D022 Al3V, Pb dopant on an Al site (site 1 of 2), substitution level 1/27 by LDA => density of states within about 0.4 eV of the Fermi level 0.380 states/eV per atom
PdNb2Te6, Ir substituting for Nb in a sheet, 1 in 6 by r2SCAN => density of states within about 0.4 eV of the Fermi level 0.278 states/eV per atom
Ca9Ag18CdGa17 intermetallic (I4mm) by OFR2 => density of states within about 0.4 eV of the Fermi level 0.482 states/eV per atom
LiCaSi2 (Pnma), Mg substituting for Li, 12.5% Mg by HSE06 => density of states within about 0.4 eV of the Fermi level 0.206 states/eV per atom
HfTl2Ga intermetallic (Fmmm) by r2SCAN => density of states within about 0.4 eV of the Fermi level 0.355 states/eV per atom, shear modulus (Hill average) 35.01 GPa, Young's modulus (Hill average) 91.80 GPa, Poisson's ratio (Hill average) 0.311, longitudinal speed of sound in a polycrystal 3.181 km/s, transverse speed of sound in a polycrystal 1.666 km/s
titanium tantalum germanide (Ti4TaGe3) (I4/mcm) by PBEsol => density of states within about 0.4 eV of the Fermi level 0.841 states/eV per atom
beryllium boride (Be4B) (P4/nmm), neutral B-on-Be antisite defect (11-fold site), 40-atom supercell by HSE06 => density of states within about 0.4 eV of the Fermi level 0.083 states/eV per atom
lanthanum ruthenium cobalt boride (LaRuCoB2) (I-4m2), neutral La-on-Co antisite defect, 25-atom supercell by r²SCAN-L => density of states within about 0.4 eV of the Fermi level 0.467 states/eV per atom
iron cobalt nickel boride (Fe4CoNi3B4) (Amm2) by PBEsol => density of states within about 0.4 eV of the Fermi level 0.776 states/eV per atom, spin polarisation near the Fermi level -21.10 %, largest spin moment on one atom 1.788 μB, energy of mixing from Co5Ni3B4 and Fe5Ni3B4 in the Amm2 structure -3.184 meV/atom
yttrium germanide (Y5Ge3) (Fmmm), Zn dopant on a Ge site (9-fold site), substitution level 1/12 by r²SCAN+rVV10 => density of states within about 0.4 eV of the Fermi level 0.866 states/eV per atom
Mg3HfZr12 (P4/mmm) by r2SCAN => density of states within about 0.4 eV of the Fermi level 1.052 states/eV per atom
Ru2PtCuAl2 intermetallic (P4/mmm) by MS-PBEl => density of states within about 0.4 eV of the Fermi level 0.806 states/eV per atom
TiNiAl2 intermetallic (P3m1), Au dopant on a Ni site, substitution level 1/9 by r2SCAN => density of states within about 0.4 eV of the Fermi level 0.657 states/eV per atom
calcium magnesium palladium antimonide (Ca2MgPd4Sb3) (P-4m2), Cd dopant on a Ca site, substitution level 1/8 by r²SCAN+SOC => density of states within about 0.4 eV of the Fermi level 0.463 states/eV per atom
AgGa7 (Fm-3m), neutral H interstitial, 32-atom cell by PBEsol (remark: doubtful) => density of states within about 0.4 eV of the Fermi level 0.393 states/eV per atom
cubic Al3Ti, Pb dopant on a Ti site, substitution level 1/8 by PBEsol => density of states within about 0.4 eV of the Fermi level 0.573 states/eV per atom
YNiZn11 intermetallic (P-1), neutral Ni-on-Zn antisite defect (next to 10 Zn), 26-atom supercell by optB88-vdW => density of states within about 0.4 eV of the Fermi level 0.414 states/eV per atom
titanium zirconium molybdenum carbide (Ti2ZrMoC4) (R3m), Sc dopant on a Zr site, substitution level 1/4 by r²SCAN+SOC => density of states within about 0.4 eV of the Fermi level 0.240 states/eV per atom
Y2CuGa intermetallic (P4/mmm), Sn dopant on a Ga site, substitution level 1/8 by AM05 => density of states within about 0.4 eV of the Fermi level 0.719 states/eV per atom
Mo6PtGa intermetallic (Pm-3) by r²SCAN-L (remark: doubtful: the average over energy may be far from the value at the Fermi level itself, and can even change the other way) => density of states within about 0.4 eV of the Fermi level 0.716 states/eV per atom
niobium vanadium phosphide (NbVP8) (C2) by PBEsol => density of states within about 0.4 eV of the Fermi level 0.426 states/eV per atom, energy of mixing from VP4 and NbP4 in the C2/c structure 14.79 meV/atom
MoSi2-type AlCr2 by HISS => density of states within about 0.4 eV of the Fermi level 0.400 states/eV per atom
Zr5Se3S (Cm) by r2SCAN => density of states within about 0.4 eV of the Fermi level 0.609 states/eV per atom, energy of mixing from Zr5Se4 and Zr5S4 in the I4/m structure 0.898 meV/atom
ZrHfCSb (P-3m1) by vdW-DF-cx => density of states within about 0.4 eV of the Fermi level 0.470 states/eV per atom